Q: What does r²SCAN give for an In atom (bonded to 5 O; 3.66 Å from the defect) at an O vacancy (charge +2; the missing O was bonded to 2 In and 2 Zn; nearest metals In at 2.5 Å, Zn at 2.6 Å, Zn at 2.6 Å, Zn at 2.6 Å and In at 2.7 Å) in amorphous mixed oxide of indium, gallium and zinc in the atomic proportions 5:1:6 (remark: not checked against measurements; a learned potential made the glass; without the cell's charged background, about 0.2 eV higher per unit of positive charge; with the core hole its sign may differ)?
A: The ΔE_B(In 1s, initial state) with respect to the pristine-film In average is 0.05 eV and the In 1s BE shift (initial state only, same atom, defective minus pristine) is 0.07 eV.

Task: estimate the r²SCAN result for an In atom (with a share of the trapped electrons; neighbours O at 2.16, 2.22, 2.24, 2.27 and 2.36 Å; nearest metal Ga at 2.76 Å; 4.39 Å from the defect) at interstitial H (charge -1; as a hydroxyl; nearest metals Zn at 2.3 Å, Zn at 2.5 Å, In at 2.6 Å, In at 2.6 Å and Ga at 3.0 Å) in InGaZnO4 quenched into the amorphous state at 3 K ps⁻¹ (remark: not checked against measurements; a learned potential made the glass; it may ionize in a larger cell; metals trap two of the electrons, and in HSE06 such forms are almost never as stable as charge +1; without the cell's charged background, about 0.2 eV higher per unit of positive charge; with the core hole its sign may differ).
Answer: ΔE_B(In 1s, initial state) with respect to the pristine-film In average -0.41 eV and In 1s BE shift (initial state only, same atom, defective minus pristine) -0.01 eV

Task: estimate the r²SCAN result for an In atom (bonded to 6 O; 3.03 Å from the defect) at an O vacancy holding one H (charge -1; as H on metal; the missing O was bonded to 2 In and 1 Ga; nearest metals Ga at 1.5 Å, In at 2.0 Å, In at 2.4 Å, Ga at 3.0 Å and Ga at 3.4 Å) in amorphous oxide of In and Ga in the atomic ratio 1:2 (remark: not checked against measurements; a learned potential made the glass; metals trap two of the electrons, and in HSE06 such forms are almost never as stable as charge +1; without the cell's charged background, about 0.2 eV higher per unit of positive charge; with the core hole its sign may differ).
Answer: ΔE_B(In 1s, initial state) with respect to the pristine-film In average 0.19 eV and In 1s BE shift (initial state only, same atom, defective minus pristine) -0.32 eV

Q: What does r²SCAN give for an In atom (with a share of the trapped electrons; neighbours O at 2.07, 2.17, 2.21 and 2.23 Å; nearest metal Zn at 3.04 Å; 1.83 Å from the defect) at an O vacancy holding one H (charge -1; as H on metal; the missing O was bonded to 1 Ga and 2 Zn; nearest metals In at 1.6 Å, In at 1.8 Å, Zn at 1.9 Å, Zn at 3.5 Å and In at 3.6 Å) in amorphous mixed oxide of indium, gallium and zinc in the atomic proportions 5:1:3 (remark: not checked against measurements; a learned potential made the glass; it may ionize in a larger cell; metals trap two of the electrons, and in HSE06 such forms are almost never as stable as charge +1; without the cell's charged background, about 0.2 eV higher per unit of positive charge; with the core hole its sign may differ)?
A: The ΔE_B(In 1s, initial state) with respect to the pristine-film In average is 0.07 eV and the In 1s BE shift (initial state only, same atom, defective minus pristine) is -0.24 eV.

Q: What does r²SCAN give for an In atom (with a share of the trapped electrons; neighbours O at 2.04, 2.14, 2.17 and 2.21 Å; nearest metal In at 3.14 Å; 1.96 Å from the defect) at an O vacancy (charge 0; the missing O was bonded to 4 In; nearest metals In at 1.6 Å, In at 2.0 Å, In at 2.2 Å, In at 2.6 Å and Ga at 3.7 Å) in amorphous mixed oxide of indium, gallium and zinc in the atomic proportions 4:1:1 (remark: not checked against measurements; a learned potential made the glass; it may ionize in a larger cell; with the core hole its sign may differ)?
A: The ΔE_B(In 1s, initial state) with respect to the pristine-film In average is 0.30 eV and the In 1s BE shift (initial state only, same atom, defective minus pristine) is 0.59 eV.

Task: estimate the r²SCAN result for an In atom (with a share of the trapped electrons; neighbours O at 2.10, 2.14, 2.16 and 2.47 Å; nearest metal Ga at 2.65 Å; 2.58 Å from the defect) at interstitial H (charge -1; as a hydroxyl; nearest metals Zn at 2.3 Å, In at 2.5 Å, Zn at 2.5 Å, In at 2.6 Å and Ga at 2.7 Å) in amorphous mixed oxide of indium, gallium and zinc in the atomic proportions 2:1:2 (remark: not checked against measurements; a learned potential made the glass; it may ionize in a larger cell; metals trap two of the electrons, and in HSE06 such forms are almost never as stable as charge +1; includes a lasting rearrangement of the glass; without the cell's charged background, about 0.2 eV higher per unit of positive charge; with the core hole its sign may differ).
Answer: ΔE_B(In 1s, initial state) with respect to the pristine-film In average -0.15 eV and In 1s BE shift (initial state only, same atom, defective minus pristine) 0.31 eV

Q: What does r²SCAN give for an In atom (bonded to 5 O; 4.00 Å from the defect) at interstitial H (charge -1; as a hydroxyl; nearest metals In at 2.5 Å, Zn at 2.5 Å, In at 2.6 Å, In at 2.6 Å and Zn at 2.7 Å) in amorphous In-Ga-Zn oxide (In:Ga:Zn = 2:1:1) (remark: not checked against measurements; a learned potential made the glass; metals trap two of the electrons, and in HSE06 such forms are almost never as stable as charge +1; without the cell's charged background, about 0.2 eV higher per unit of positive charge; with the core hole its sign may differ)?
A: The ΔE_B(In 1s, initial state) with respect to the pristine-film In average is 0.02 eV and the In 1s BE shift (initial state only, same atom, defective minus pristine) is -0.03 eV.

Task: estimate the r²SCAN result for an In atom (bonded to 5 O; 2.52 Å from the defect) at an O vacancy holding one H (charge +1; as H on metal; the missing O was bonded to 2 In and 2 Ga; nearest metals Ga at 1.8 Å, Ga at 2.1 Å, In at 2.5 Å, In at 2.5 Å and Zn at 3.2 Å) in amorphous mixed oxide of indium, gallium and zinc in the atomic proportions 4:2:3 (remark: not checked against measurements; a learned potential made the glass; without the cell's charged background, about 0.2 eV higher per unit of positive charge; with the core hole its sign may differ).
Answer: ΔE_B(In 1s, initial state) with respect to the pristine-film In average 0.27 eV and In 1s BE shift (initial state only, same atom, defective minus pristine) 0.20 eV

Task: estimate the r²SCAN result for an In atom (neighbours O at 2.14, 2.19, 2.19, 2.21 and 2.28 Å; H at 1.82 Å; nearest metal Ga at 3.12 Å; 1.82 Å from the defect) at interstitial H (charge -1; as H on metal; nearest metals In at 1.8 Å, In at 2.1 Å, In at 2.9 Å, In at 2.9 Å and In at 3.2 Å) in amorphous mixed oxide of indium, gallium and zinc in the atomic proportions 10:1:1 (remark: not checked against measurements; a learned potential made the glass; usually not the lowest form at this charge; without the cell's charged background, about 0.2 eV higher per unit of positive charge; with the core hole its sign may differ).
Answer: ΔE_B(In 1s, initial state) with respect to the pristine-film In average -0.04 eV and In 1s BE shift (initial state only, same atom, defective minus pristine) -0.10 eV

Task: estimate the r²SCAN result for an In atom (bonded to 4 O; to 5 O without the defect; 2.62 Å from the defect) at an O vacancy (charge +2; the missing O was bonded to 1 In and 3 Zn; nearest metals Zn at 1.9 Å, In at 2.6 Å, Zn at 2.7 Å, Zn at 2.7 Å and Zn at 3.1 Å) in amorphous oxide of In and Zn in the atomic ratio 1:3 (remark: not checked against measurements; a learned potential made the glass; without the cell's charged background, about 0.2 eV higher per unit of positive charge; with the core hole its sign may differ).
Answer: ΔE_B(In 1s, initial state) with respect to the pristine-film In average 0.29 eV and In 1s BE shift (initial state only, same atom, defective minus pristine) 0.30 eV

Task: estimate the r²SCAN result for an In atom (bonded to 6 O; to 5 O without the defect; 2.70 Å from the defect) at interstitial H (charge -1; as a hydroxyl; nearest metals In at 2.7 Å, In at 2.8 Å, In at 2.9 Å, In at 3.0 Å and Zn at 3.1 Å) in amorphous mixed oxide of indium, gallium and zinc in the atomic proportions 3:1:1 (remark: not checked against measurements; a learned potential made the glass; metals trap two of the electrons, and in HSE06 such forms are almost never as stable as charge +1; includes a lasting rearrangement of the glass; without the cell's charged background, about 0.2 eV higher per unit of positive charge; with the core hole its sign may differ).
Answer: ΔE_B(In 1s, initial state) with respect to the pristine-film In average -0.03 eV and In 1s BE shift (initial state only, same atom, defective minus pristine) 0.35 eV

Task: estimate the r²SCAN result for an In atom (neighbours O at 2.06, 2.07, 2.10, 2.10 and 2.42 Å; nearest metal Ga at 3.02 Å; 3.28 Å from the defect) at interstitial H (charge +1; as a hydroxyl; nearest metals In at 2.7 Å, In at 2.7 Å, In at 2.7 Å, Ga at 3.0 Å and In at 3.3 Å) in amorphous oxide of In and Ga in the atomic ratio 1:1 (remark: not checked against measurements; a learned potential made the glass; without the cell's charged background, about 0.2 eV higher per unit of positive charge; with the core hole its sign may differ).
Answer: ΔE_B(In 1s, initial state) with respect to the pristine-film In average 0.23 eV and In 1s BE shift (initial state only, same atom, defective minus pristine) 0.36 eV

Q: What does r²SCAN give for an In atom (neighbours O at 2.04, 2.11, 2.11, 2.14 and 2.17 Å; nearest metal In at 3.10 Å; 2.07 Å from the defect) at an O vacancy (charge +2; the missing O was bonded to 3 In; nearest metals In at 2.1 Å, In at 2.1 Å, In at 2.3 Å, In at 3.5 Å and In at 3.6 Å) in amorphous In2O3 (remark: not checked against measurements; a learned potential made the glass; includes a lasting rearrangement of the glass; without the cell's charged background, about 0.2 eV higher per unit of positive charge; with the core hole its sign may differ)?
A: The ΔE_B(In 1s, initial state) with respect to the pristine-film In average is -0.22 eV and the In 1s BE shift (initial state only, same atom, defective minus pristine) is -0.63 eV.

Q: What does r²SCAN give for an In atom (bonded to 5 O; 3.91 Å from the defect) at an O vacancy (charge 0; the missing O was bonded to 1 In and 3 Zn; nearest metals In at 1.5 Å, Zn at 1.7 Å, Zn at 2.4 Å, Zn at 2.4 Å and In at 3.4 Å) in amorphous In-Zn oxide (In:Zn = 1:1) (remark: not checked against measurements; a learned potential made the glass; with the core hole its sign may differ)?
A: The ΔE_B(In 1s, initial state) with respect to the pristine-film In average is -0.24 eV and the In 1s BE shift (initial state only, same atom, defective minus pristine) is 0.00 eV.

Task: estimate the r²SCAN result for an In atom (bonded to 5 O; 3.96 Å from the defect) at an O vacancy (charge 0; the missing O was bonded to 3 In and 1 Ga; nearest metals Ga at 1.4 Å, In at 1.8 Å, In at 2.3 Å, In at 2.9 Å and Ga at 3.7 Å) in amorphous In-Ga-Zn oxide (In:Ga:Zn = 3:2:1) (remark: not checked against measurements; a learned potential made the glass; the structure isn't a minimum in HSE06; with the core hole its sign may differ).
Answer: ΔE_B(In 1s, initial state) with respect to the pristine-film In average -0.05 eV and In 1s BE shift (initial state only, same atom, defective minus pristine) -0.16 eV

Task: estimate the r²SCAN result for an In atom (bonded to 5 O; to 6 O without the defect; 2.39 Å from the defect) at an O vacancy (charge 0; the missing O was bonded to 2 In and 2 Zn; nearest metals Zn at 1.6 Å, In at 1.7 Å, In at 2.4 Å, Zn at 2.4 Å and Zn at 3.7 Å) in amorphous mixed oxide of indium, gallium and zinc in the atomic proportions 2:1:3 (remark: not checked against measurements; a learned potential made the glass; with the core hole its sign may differ).
Answer: ΔE_B(In 1s, initial state) with respect to the pristine-film In average 0.06 eV and In 1s BE shift (initial state only, same atom, defective minus pristine) -0.01 eV